Simulation summary

DFT-HSE06 run on Co1 Cu1 Sn4 in P4/mmm (remark: doubtful: it includes the strain energy of another functional's geometry) finished: formation energy per atom = 0.10 eV/atom